Simulation summary

α-AlF₃(011̄2) with a single AlF₃ ad-unit, ligand transfer F* + TiCl4 → Cl* + TiFCl3, which hands Cl to the added Al atom (originally bonded to 5 F; already with 2 Cl in place of as many F), in-plane supercell area: 1.92 nm2 | ωB97M-V//r2SCAN+rVV10 (remark: r2SCAN+rVV10 missed its lab check on barriers; a higher saddle may lie on the way; a lower path may exist; other bonds change too; the barrier may be largely the molecule's release from another site) | activation barrier (from the adsorbed state) 0.84 eV | transition-state energy (relative to the separated reactants) -0.79 eV | reverse barrier (from the adsorbed products) 0.42 eV
adsorbed Si₃H₈ → adsorbed SiH₃SiHSiH₃ + adsorbed H on Ni/Si-terminated NiSi(111) bearing 1.9 acac ligands per nm², 1.54 nm² cell, acac: acetylacetonate | harmonic transition-state theory on r2SCAN+rVV10//rev-vdW-DF2 (remark: the same calculation in rev-vdW-DF2 missed its lab check on clean surfaces' barriers) | log10 of the backward rate constant in s⁻¹ (300 °C, per site at unit coverages) 1.8
SiH2(NEt2)2 adsorbed on fluorinated rutile SnO2(110), with 4.7 terminal F and 4.7 bridging F per nm², coverage 0.58 per nm², reacted: split into SiC8H21N2F (with F from the surface, unbound) and H (on Sn), 1 Si-H bond opened | rev-vdW-DF2//r2SCAN+rVV10 (remark: not checked against measurements; depends on the slab's thickness; other products may be lower) | reactive adsorption energy from the gas (negative if exothermic) -2.63 eV
amorphous oxide of In and Zn in the atomic ratio 2:1, In atom (bonded to 6 O at 2.13 to 2.35 Å) (the lower in coupling of 2 such), defect-free, melt-quenched sample 3 | HSE06 on r2SCAN geometries (remark: such values missed their lab check, which had only other elements; a learned potential made the glass) | quadrupole coupling C_Q of ¹¹⁵In -190 MHz